First-principles data

formula & symmetry & functional & result \\
\hline
Ag3SbS4 & Pmn21 & r²SCAN+rVV10 & density ρ 5.02 g/cc; energy above the lowest-energy combination of other phases 33 meV/atom; cohesive energy E$_{c}$ 3.22 eV per atom \\
IrMgSb & F-43m & r2SCAN & density ρ 9.35 g/cc; energy above the lowest-energy combination of other phases 12 meV/atom; cohesive energy E$_{c}$ 4.23 eV per atom; Fermi-level density of states 0.57 per eV per atom \\
InIrMg$_{2}$ & P6$_{3}$/mmc & r2SCAN & density ρ 7.70 g/cc; cohesive energy E$_{c}$ 3.61 eV per atom; Fermi-level density of states 0.448 per eV per atom \\
GaMn$_{3}$Cr$_{2}$ & P-3m1 & r2SCAN & density ρ 6.53 g/cc; energy above the lowest-energy combination of other phases 27 meV/atom; cohesive energy E$_{c}$ 3.34 eV per atom; Fermi-level density of states 0.60 per eV per atom \\